Task: estimate the DFT-r2SCAN result for Pd2SbTe (P-6m2).
Answer: average volume per atom 21.3 Å³ per atom

Task: estimate the ensemble Monte Carlo (on r2SCAN's valleys corrected by HSE06) result for PbBiO2I (I4mm).
Answer: average electron transit velocity for the first 50 nm traveled in a 100 kV/cm field 0.76 10⁷ cm/s and electron drift velocity vd at E = 100 kV/cm 0.79 10⁷ cm/s

Q: What does DFT-HSE06 give for In2F3 (P2_1/c)?
A: The computed E_gap is 2.63 eV.

Task: estimate the BSE on r2SCAN result for Ga5Sb3S3 (Pmm2).
Answer: S K-edge linear dichroism 0.32 Mb and redshift of the first sulfur K-edge peak from the conduction band onset by the Bethe-Salpeter equation -0.5 eV

Q: What does Meep, on r2SCAN+rVV10 give for PrPd2Sn4 (Cmcm)?
A: The ER of the wire-grid polarizer (WGP) at 365 nm is 29.4 dB and the wire-grid polarizer transmittance at 365 nm is 66 %.

Task: estimate the DFT-HSE06 result for CuGa2AsTe2 (I-4m2).
Answer: maximum directional lattice thermal conductivity κ_lat at room temperature (BTE with HSE06 force constants) 13.77 W m⁻¹ K⁻¹

Q: What does r2SCAN+rVV10 give for ordered CdSn0.5Si0.5P2 (I-4)?
A: The lattice thermal conductivity along the a axis at room temperature from the Boltzmann transport equation with r2SCAN is 12.70 W m⁻¹ K⁻¹, the κph(300 K) parallel to b from the Peierls–Boltzmann equation at the r²SCAN level is 12.70 W m⁻¹ K⁻¹, the phonon thermal conductivity along the c axis at room temperature from r2SCAN Boltzmann transport calculations is 10.72 W m⁻¹ K⁻¹, the phonon MFP at 50% of cumulative κL at room temperature from the Boltzmann transport equation with r2SCAN is 417.8 nm, the direction-averaged phonon thermal conductivity of the isotopically pure crystal at room temperature from the Boltzmann transport equation with r2SCAN is 12.41 W m⁻¹ K⁻¹ and the fractional four-phonon contribution to the inverse lifetime of heat-carrying phonons at room temperature from Boltzmann transport theory at the r2SCAN level is 12.0 %.

Q: What does Boltzmann equation in the hybrid HSE06 give for zinc-blende CdS (F-43m)?
A: The ratio of κL along the most conductive direction to that along the least conductive at room temperature (Boltzmann transport, HSE06) is 1.00, the LTC in the most thermally resistive direction at room temperature from the phonon Boltzmann equation at the HSE06 level is 18.83 W m⁻¹ K⁻¹, the mean fractional phonon linewidth ⟨Γ/ω⟩ at room temperature from HSE06 is 0.7 % and the direction-averaged lattice thermal conductivity κ_lat at room temperature from the HSE06 phonon BTE is 18.83 W m⁻¹ K⁻¹.
When CdS (P63mc) is measured, the thermal conductivity is 0.16 W/(cm K) (283 K).

Q: What does DFT-r2SCAN give for the (001) surface of LaMg4O(BO3)3 (Cm)?
A: The γ_surf is 0.87 J m-2.

Q: What does DFT-r2SCAN give for Co3Ni (Pm-3m)?
A: The enthalpy of formation is -0.01 eV/atom.

Q: What does DFT-r2SCAN give for MgZr3O (Cmcm)?
A: The ρ_calc is 5.63 g/cm3, the energy relative to competing phases is 85 meV per atom, the atomisation energy per atom is 5.46 eV/atom and the DOS at EF is 0.56 per eV per atom.

Task: estimate the DD-RSH-CAM with spin-orbit coupling result for YBiO3 (R3c).
Answer: computed excess of the smallest direct bandgap over the fundamental bandgap at the DD-RSH-CAM level 0.13 eV